Calculated properties

oxygen on Pd(111), after 10 L of O2 at 450 K was studied in the mean of r2SCAN and BEEF-vdW, where its adsorption energy of the last O atoms equals -1.41 eV and its mean O adsorption energy equals -1.42 eV.
a Mo Σ3(112) grain boundary with a vacancy at the loose site (2-fold supercell) was studied in LDA (CP2K, on a learned potential's structure, transmission mesh ang: 130), where its specific resistance equals 0.892 fΩ m².
Within r2SCAN, the Mo Σ5(310) GB with C and O interstitials at sites 1 and 3, respectively is found to have an excess volume of 1.04 Å and a specific resistance of 1.621 fΩ m².
oxygen adsorbed on +3%-strained Fe(110) with a subsurface Co layer was studied in the mean of r2SCAN and BEEF-vdW, where its O adsorption energy at 1/4 ML equals -3.39 eV and its energy of swapping the top two layers under oxygen equals 0.25 eV/atom.
Within HSE06 + spin-orbit coupling, B for Si in plane 1 (site 1, with 1 Ti, 1 Ge and 3 Si as neighbours) at a contact of amorphous Ti0.50(Si,Ge)0.50 on Si0.5Ge0.5, sample 18 is found to have a segregation energy from the bulk of -0.86 eV and a shift of the electron barrier of 0.190 eV.
the Sn-on-Si substitution with 6 Ti and 2 Si neighbours in the film of the a-Ti0.50Si0.50-on-Si contact (site 1, sample 11) was studied in r2SCAN, where its volume added by the dopant equals 4.79 Å³, its energy left once the dopant is taken out equals 0.00075 eV and its volume change left once the dopant is taken out, in size equals 0.041 Å³.
substitutional S on Si site 4 (1 Co and 4 Si neighbors) in layer 2 of the a-Co0.50Si0.50/Si interface (sample 2) was studied in a tunnelling model on HSE06 + spin-orbit coupling, where its log10 of the contact resistivity in Ω cm² equals -9.27.
Within r2SCAN (VASP, unrelaxed), S for Si in plane 2 (site 1, with 4 Si as neighbours) at a contact of amorphous Ti0.50Si0.50 on Si, sample 14 is found to have a segregation energy from the bulk of -1.39 eV and a shift of the electron barrier of -0.300 eV.
P for Si in plane 2 (site 4, with 1 Ti and 4 Si as neighbours) at a contact of amorphous Ti0.33Si0.67 on Si, sample 2 was studied in a tunnelling model on HSE06 + spin-orbit coupling, where its log10 of the contact resistivity in Ω cm² equals -9.04.
gallium substituted for silicon at site 3 (next to 2 Ge and 2 Si) in atomic plane 2 of wide sample 6 of an amorphous Ti0.50(Si,Ge)0.50 contact on Si0.5Ge0.5 was studied in a tunnelling model on HSE06 + spin-orbit coupling, where its log10 of the contact resistivity in Ω cm² equals -9.15.
Within HSE06 + spin-orbit coupling, S_Ge at the a-Ti0.50(Si,Ge)0.50/Si0.5Ge0.5 contact (plane 5, site 8, 1 Ge + 3 Si neighbours, wide sample 3) is found to have a segregation energy from the bulk of -0.7 eV and a shift of the electron barrier of -0.655 eV.
Within HSE06 (CP2K, on relaxed structures), boron diffusion via Si⁰–Si²⁺–O in Si(001)/SiO2 interface model A (entry 28, d(Si–Si) = 2.35 Å, ∠Si–O–Si = 141°) is found to have an energy change in the hop of 0.120 eV.
Within HSE06 + spin-orbit coupling, sample 3 of Si0.5Ge0.5 contacted by amorphous Ti0.33(Si,Ge)0.67 with the Si atom at site 1 of plane 3 (adjacent to 1 Ge and 3 Si) replaced by Sn is found to have a segregation energy from the bulk of 0.3 eV and a shift of the electron barrier of -0.054 eV.
Within kinetic Monte Carlo on the mean of r2SCAN and BEEF-vdW, the tungsten (110) surface with adsorbed O from an O2 exposure of 10 × 10⁻⁶ Torr·s at 300 K is found to have an oxygen coverage of 0.64 ML.
the As dopant occupying the Ge position surrounded by 8 Ti and 1 Si within amorphous Ti0.62(Si,Ge)0.38 in contact with Si0.5Ge0.5 (site 7 of sample 1) was studied in HSE06 (VASP, unrelaxed, k points: 2, spin: True), where its segregation energy from the bulk equals -1.38 eV and its shift of the electron barrier equals 0.061 eV.
Within r2SCAN, the Co Σ11(113) grain boundary with N at interstitial site 1 is found to have a segregation energy per defect of -0.23 eV, a boundary energy of 0.19 J/m², an excess volume of 0.407 Å and a specific resistance of 0.914 fΩ m².
O* on the Al monolayer of Al/Os/Ir(111) was studied in PET-MAD (a learned potential), where its O adsorption energy at 1/4 ML equals -5.42 eV, its O adsorption energy from 1/4 to 1/2 ML equals -5.43 eV, its O adsorption energy from 1/2 to 1 ML equals -6.07 eV and its upright O vibration at 1/4 ML equals 486 cm⁻¹.
silicon contacted by amorphous Ti0.50Si0.50 (sample 14) with As in place of Si at site 4 of plane 3 (4 neighboring Si atoms) was studied in r2SCAN (our DFT code, on VASP's structure), where its segregation energy from the bulk equals -0.82 eV and its shift of the electron barrier equals -0.07 eV.
Within HSE06 + spin-orbit coupling, sample 1 of Si0.5Ge0.5 contacted by amorphous Ti0.62(Si,Ge)0.38 with the Si atom at site 1 of plane 2 (adjacent to 2 Ge and 2 Si) replaced by C is found to have a segregation energy from the bulk of -0.08 eV and a shift of the electron barrier of -0.008 eV.
Within HSE06 + spin-orbit coupling, substitutional Al on Si site 4 (2 Ti and 4 Si neighbors) in layer 2 of the a-Ti0.50Si0.50/Si interface (sample 9) is found to have a segregation energy from the bulk of -1.77 eV and a shift of the electron barrier of 0.160 eV.
a Σ17(223) GB in Cu with O occupying interstitial position 1 was studied in r2SCAN, where its segregation energy per defect equals -1.03 eV, its boundary energy equals 0.0900 J/m², its excess volume equals 0.359 Å and its specific resistance equals 0.474 fΩ m².
a (20-21) GB in Ru with interstitial O at site 1 and with C and S substituting for Ru at the expanded and compressed sites, respectively was studied in LDA (CP2K, on a learned potential's structure), where its specific resistance equals 1.018 fΩ m².
the Ru (11-23) GB with S_i (site 1) + S_i (site 2) + Ru vacancy (loose site) + O_Ru (tight site) was studied in r2SCAN (our DFT code, on a learned potential's structure), where its specific resistance equals 0.91 fΩ m².
silicon contacted by amorphous Ti0.33Si0.67 (sample 4) with Ga in place of Si at site 2 of plane 2 (4 neighboring Si atoms) was studied in r2SCAN (VASP, unrelaxed, k points: 2), where its segregation energy from the bulk equals -0.4 eV and its shift of the electron barrier equals 0.538 eV.